First-principles data

compound; symmetry; system; functional; work function φ [eV]
V2MoMn; Fm-3m; (110) surface, 10.4 Å film; HSE06; 4.7
hexagonal Y₆AlSb₂; P6̄2m; (101̄0) facet, 7.1 Å film; r2SCAN; 3.1
tetragonal Ni₃Sn; I4/mmm; (100) facet, 5.6 Å film; PBEsol; 4.7
Nb4Mn5Al; P4/mmm; (110) surface, 4.3 Å film; PBEsol; 4.4
hexagonal CaLaPd₄Ge₂; P6̄m2; (112̄0) facet, 6.5 Å film; r2SCAN; 3.5
ThCr2Si2-type LaCo₂P₂; I4/mmm; (101) facet, 3.5 Å film; LDA; 4.7
TaV2Ru; F-43m; (110) surface, 4.3 Å film; TM; 4.5
HfZrS₂Te₂; -; free-standing 2D crystal; WC; 5.1